First-principles data

| Formula | Symmetry | System | Method | Result |
|---|---|---|---|---|
| Fe2Co3Al | Cmmm | double counting: fixed, bands: r2scan, kelvin: 600 | r2SCAN+DMFT at 600 K with a fixed double counting, paramagnetic | gap in the paramagnetic DMFT spectral function 0.0 eV; largest persistent on-site moment along one axis in the paramagnetic DMFT solution 2.42 μB; max. local √⟨m_z²⟩ (DMFT) 2.68 μB |
| ThNi5P2 | Immm | - | PBEsol+DMFT at 600 K with a fixed double counting, paramagnetic | gap in the paramagnetic DMFT spectral function 0.0 eV; DMFT quasiparticle mass enhancement m*/mb 1.31; Sommerfeld constant per formula unit calculated within DMFT 19.4 mJ/(mol K²); max. local √⟨m_z²⟩ (DMFT) 1.01 μB; largest persistent on-site moment along one axis in the paramagnetic DMFT solution 0.11 μB |
| L12 CoNi3 | Pm-3m | j: 0.6, double counting: fixed, bands: pbesol, kelvin: 600 | PBEsol+DMFT at 600 K with J = 0.6 eV and a fixed double counting, paramagnetic | gap in the paramagnetic DMFT spectral function 0.0 eV; DMFT quasiparticle mass enhancement m*/mb 2.02; Sommerfeld constant per formula unit calculated within DMFT 64.3 mJ/(mol K²); largest persistent on-site moment along one axis in the paramagnetic DMFT solution 0.92 μB; max. local √⟨m_z²⟩ (DMFT) 1.59 μB |
| Mn3FeAl4 | I4/mmm | double counting: fixed, bands: pbesol, kelvin: 600 | PBEsol+DMFT at 600 K with a fixed double counting, paramagnetic | gap in the paramagnetic DMFT spectral function 0.0 eV; largest persistent on-site moment along one axis in the paramagnetic DMFT solution 2.65 μB; max. local √⟨m_z²⟩ (DMFT) 3.01 μB |